Computed values

At the rev-vdW-DF2 level, a 5-atom Nb cluster on monolayer MoTe2 (lowest form found, unreacted with the surface) (remark: the same calculation in r2SCAN+rVV10 missed its lab check; the program warned about an electronic state) shows an E_b = (E_slab + n E_atom − E_cluster/slab)/n of 4.88 eV.
At the PBEsol level, 2-atom Sn cluster on CH3-covered Si(111) with full coverage of one CH3 on each top-layer Si atom (most favorable adsorption geometry found, cluster unreacted with the surface) (remark: the same calculation in r2SCAN+rVV10 missed its lab check; the program warned about an electronic state) shows an E_b = (E_slab + n E_atom − E_cluster/slab)/n of 1.49 eV.
According to PBEsol, Sn_3/WC(0001)-W (clean surface, W-terminated) (most favorable adsorption geometry found, cluster unreacted with the surface) (remark: the same calculation in r2SCAN+rVV10 missed its lab check; the program warned about an electronic state) has an E_b = (E_slab + n E_atom − E_cluster/slab)/n of 4.77 eV.
At the RPBE level, a 2-atom Sb cluster on TiN(111) capped by 1 ML F occupying the N sites of the following layer (most favorable adsorption geometry found, cluster unreacted with the surface) (remark: the same calculation in r2SCAN+rVV10 missed its lab check; a cluster changed between flat and heaped in this method; an idealized termination) shows an E_b = (E_slab + n E_atom − E_cluster/slab)/n of 1.43 eV.
At the rev-vdW-DF2 level, a cluster of 3 Pt atoms on a single layer of 1T-PtSe2 (most favorable adsorption geometry found, cluster unreacted with the surface) (remark: the same calculation in r2SCAN+rVV10 missed its lab check; rests on an intact structure that is metastable against reacting with the surface; the program warned about an electronic state) shows an E_b = (E_slab + n E_atom − E_cluster/slab)/n of 3.79 eV.
According to RPBE, In_6 cluster on bare TiSi2(001) with the C54 (Strukturbericht) structure (most favorable adsorption geometry found, cluster unreacted with the surface) (remark: the same calculation in r2SCAN+rVV10 missed its lab check; the thin slab distorts; the surface is metastable, as it has a lower form) has an E_b = (E_slab + n E_atom − E_cluster/slab)/n of 2.12 eV.
According to PBEsol, a 2-atom In cluster on α-cristobalite SiO2(101) with 2.4 OSiMe3 and 2.4 OH per nm² (lowest form found, unreacted with the surface) (remark: the same calculation in r2SCAN+rVV10 missed its lab check; an atom lies within the surface) has an E_b = (E_slab + n E_atom − E_cluster/slab)/n of 0.88 eV.